Q: What does DFT-r2SCAN give for HgSO4 (Pmn21) (remark: signs depend on the cell's orientation)?
A: The piezoelectric constant e15 is -0.45 C/m2, the piezoelectric constant e24 is -0.09 C/m2, the piezoelectric constant e31 is -0.46 C/m2, the piezoelectric constant e32 is -0.02 C/m2 and the piezoelectric constant e33 is 0.46 C/m2.

Q: What does HSE06 with spin–orbit coupling give for electrons in BiRhO3 (Pnma)?
A: The peak relaxation-time-normalized power factor at room temperature is 11 ×10¹⁰ W/(m K² s), the peak relaxation-time-normalized power factor at 600 K is 39 ×10¹⁰ W/(m K² s) and the peak relaxation-time-normalized power factor at 900 K is 66 ×10¹⁰ W/(m K² s).

Task: estimate the HSE06 with spin–orbit coupling result for electrons in the conduction band of ordered AgGaTe1.5S0.5 (No. 5).
Answer: Seebeck coefficient S at T = 600 K and doping concentration 1e+18 cm⁻³ -323 μV K⁻¹, Seebeck coefficient S at T = 600 K and doping concentration 1e+19 cm⁻³ -147 μV K⁻¹ and Seebeck coefficient S at T = 600 K and doping concentration 1e+20 cm⁻³ -55 μV K⁻¹

Task: estimate the DFT-r2SCAN result for intermetallic SrPdIn2 (No. 63).
Answer: root-mean-square displacement of indium atoms along a at 298 K 0.098 Å, √⟨u_b²⟩ of In at 298 K 0.120 Å and r.m.s. amplitude of thermal vibration of In along the c-axis at T = 298 K 0.093 Å

Q: What does r2SCAN+U+rVV10 give for iron(II) iodide (No. 12) (at 300 K)?
A: The a-axis lattice thermal conductivity of a single 100 nm grain is 2.1 W/(m K), the intragranular κ_lat along the b axis (grain size 100 nm) is 1.9 W/(m K) and the lattice contribution to the thermal conductivity along c within one grain of size 100 nm is 0.38 W/(m K).

Task: estimate the r2SCAN and r2SCAN+rVV10 result for ruthenium bismuth bromide (RuBi4Br2) (No. 12).
Answer: static relative permittivity 17.5

Q: What does DFT-r2SCAN give for barium silver copper oxide (Ba4AgCuO6) (No. 63) (at 600 K)?
A: The frequency at which the normalised accumulated lattice thermal conductivity for 100 nm crystallites reaches 50% is 49 cm-1 and the frequency at which the normalised accumulated lattice thermal conductivity for 100 nm crystallites reaches 90% is 209 cm-1.

Q: What does DFT-r2SCAN give for m-zirconia?
A: The directionally averaged linear thermal expansion coefficient αL at 1000 K is 7.7 10⁻⁶/K and the directionally averaged linear thermal expansion coefficient αL at 1300 K is 7.8 10⁻⁶/K.